{"formula": "monoclinic HfO2", "sg": "P21/c", "case": "Al on Hf's site next to In on Hf's site", "xc": "PBE0", "pair binding energy for Al_Hf⁻¹ + In_Hf⁻¹ -> (Al_Hf-In_Hf)⁻² (positive if bound) [eV]": 0.02}
{"formula": "monoclinic gallium oxide", "case": "defect pair of sulfur at the oxygen position and an oxygen-site vacancy", "xc": "r2SCAN", "pair binding energy for S_O⁺² + V_O⁺² -> (S_O-V_O)⁺⁴ (positive if bound) [eV]": -0.28, "pair binding energy for S_O⁰ + V_O⁺² -> (S_O-V_O)⁺² (positive if bound) [eV]": 0.57, "pair binding energy for S_O⁰ + V_O⁰ -> (S_O-V_O)⁰ (positive if bound) [eV]": 0.07}
{"formula": "CuAu-type InGaAs2", "case": "defect pair of beryllium at the gallium position and silicon at the gallium position, ordered alloy structure", "xc": "r2SCAN", "remark": "Be_Ga–Si_Ga(0) can rearrange into a lower defect", "pair binding energy for Be_Ga⁻¹ + Si_Ga⁺¹ -> (Be_Ga-Si_Ga)⁰ (positive if bound) [eV]": 0.25}
{"formula": "zinc-blende CdTe", "sg": "F-43m", "case": "P on Te's site next to P on Te's site", "xc": "r2SCAN", "pair binding energy for P_Te⁻¹ + P_Te⁻¹ -> (P_Te-P_Te)⁻² (positive if bound) [eV]": -0.32}
{"formula": "rutile tin dioxide", "sg": "P42/mnm, tetragonal", "case": "defect pair of nitrogen at the oxygen position and an oxygen-site vacancy", "xc": "PBE0", "pair binding energy for N_O⁰ + V_O⁺² -> (N_O-V_O)⁺² (positive if bound) [eV]": 0.35, "pair binding energy for N_O⁰ + V_O⁺¹ -> (N_O-V_O)⁺¹ (positive if bound) [eV]": 1.39}
{"formula": "cubic scandium oxide", "case": "defect pair of nitrogen at the oxygen position and nitrogen at the oxygen position", "xc": "HSE06", "remark": "the host may rearrange around N_O–N_O(+4)", "pair binding energy for N_O⁺² + N_O⁺² -> (N_O-N_O)⁺⁴ (positive if bound) [eV]": 2.71}
{"formula": "HZO", "sg": "Pc, monoclinic", "case": "defect pair of aluminum at the hafnium position and lanthanum at the hafnium position, ordered alloy structure", "xc": "HSE06", "pair binding energy for EF = Ev + Eg/2 (positive if bound) [eV]": 0.18, "pair binding energy for n-type limit, EF = Ec (positive if bound) [eV]": 0.18}
{"formula": "monoclinic ZrO2", "sg": "P21/c", "case": "N on O's site next to N on O's site", "xc": "r2SCAN", "remark": "N_O–N_O(+6) may not be converged", "pair binding energy for N_O⁺² + N_O⁺⁴ -> (N_O-N_O)⁺⁶ (positive if bound) [eV]": 1.66}